First-principles data

compound, space group, case, method, remark, energy of substitution [eV]
delta-Al3Ni2, P-3m1, "Co substituting for Ni, 1 in 18", r2SCAN, -, 0.55
La6Sn2NO, #225, "Al dopant on a Sn site, 1-in-8 replacement", vdW-DF, doubtful: it includes the strain energy of another functional's geometry, 0.86
ScPt2Ag, I4/mmm, "Cu substituting for Ag, 1 in 8", PET-OMat-S (machine-learned potential), -, -0.22
MgHf4InC2, #187, "Hg dopant on an In site, 1-in-4 replacement", r2SCAN, -, 0.49
Y2ZnGeN4, #6, "As dopant on a N site (next to 2 Ge), 1-in-16 replacement", r2SCAN+D3(BJ)-ATM, -, -1.54
CaCl2, P42/mnm, "Y substituting for Ca, 1 in 8", r2SCAN, -, 1.96
rocksalt barium oxide, #225, "Ge dopant on an O site, 1-in-27 replacement", BEEF-vdW, doubtful: it includes the strain energy of another functional's geometry, 7.68
Au5Ag5Sn2, #12, "Ga dopant on a Sn site, 1-in-6 replacement", PBEsol, -, 0.00
Hf3Te2, I4/mmm, "V substituting for Hf (10-fold site), 1 in 15", SevenNet-l3i5 (machine-learned potential), doubtful: it includes the strain energy of another functional's geometry, 0.73
Ti3Zn3N, #227, "Zr dopant on a Ti site, 1-in-12 replacement", WC, doubtful: it includes the strain energy of another functional's geometry, 0.15
TaVW4Mo2, P-4m2, "Nb substituting for Ta, 1 in 4", HSE06, -, 0.11
Mn2CoGe, F-43m, "Mg substituting for Co, 1 in 8", r2SCAN, "doubtful: the run may have ended in a false, metastable or unconverged electronic or spin state", 1.40
Ga6PAs5, #6, "Te dopant on an As site (site 3 of 5), 1-in-10 replacement", PBEsol, doubtful, 0.84
RbIn5S8, C2/m, "Cl substituting for S (site 4 of 4), 1 in 16", PBEsol, -, -0.14
CaSnO3 (calcium stannate), #148, "Bi dopant on a Ca site, 1-in-8 replacement", optB88-vdW, doubtful: it includes the strain energy of another functional's geometry, 6.16
V6MnIn, #200, "Zn dopant on a Mn site, 1-in-4 replacement", LDA, doubtful: it includes the strain energy of another functional's geometry, 0.34